First-principles data

Compound  Symmetry  Case  Method  Remark  Substitutional energy [eV]
AlGaPSb  #6  Se$_{Sb}$ (site 2 of 2), substituted fraction x = 1/8  rev-vdW-DF2  doubtful: it includes the strain energy of another functional's geometry  -0.2